Simulation summary

rMGGAC predicts that the rubidium hafnium sulfide Rb4HfS4 (space group I-42m) has a theoretical E_g^dir of 3.498 eV.
evGW0@r²SCAN predicts that Ga5N3O3 (space group Pmm2) has a theoretical E_g^dir of 3.732 eV.